Ba2 Ir1 Se6 Zn1 [Fm3̄m, No. 225] by r²SCAN => average volume per atom 25.8 Å³ per atom
In8PAs4Sb3 [R3m] by GGA-PBEsol => theoretical electronic band gap 0.00 eV